First-principles data

| formula | symmetry | system | method | remark | surface energy [J/m^2] |
|---|---|---|---|---|---|
| CdZnO2 | Pna21 | (010) surface, 6.9 Å film | HSE06 | - | 0.89 |
| NiV2O6 (010) surface | Amm2, no. 38 | d_slab = 5.3 Å | PBEsol+U | doubtful: it includes the strain energy of another functional's geometry | 0.51 |
| ZrCoSi (010) surface | Pnma, no. 62 | d_slab = 7.6 Å | PBEsol | - | 2.68 |
| Zr2CoGe2 (010) surface | C2/m, no. 12 | d_slab = 7.9 Å | r2SCAN+rVV10 | - | 2.44 |
| SrAg2InGa | Imm2 | (010) surface, 8.9 Å film | HSE06 | doubtful: it includes the strain energy of another functional's geometry | 0.73 |
| SrAu3Si2 (100) surface | C2/m, no. 12 | d_slab = 14.6 Å | HSE06 | doubtful: it includes the strain energy of another functional's geometry | 0.83 |
| Pb4SnS3Se2 (010) surface | Cm, no. 8 | d_slab = 6.3 Å | PBEsol | - | 0.50 |
| PbSnO3 (11-20) surface | R-3, no. 148 | d_slab = 8.2 Å | r2SCAN | - | 0.75 |
| SrIr2As2 | I4/mmm | (100) surface, 8.1 Å film | TM | doubtful: it includes the strain energy of another functional's geometry | 1.18 |
| V4W5 (100) surface | I4/mmm, no. 139 | d_slab = 9.2 Å | r2SCAN | - | 3.40 |
| CdSiSb2 | I-42d | (110) surface, 4.5 Å film | PBEsol | - | 0.45 |
| ScBi3O6 (010) surface | P21/c, no. 14 | d_slab = 9.2 Å | HSE06 | - | 0.42 |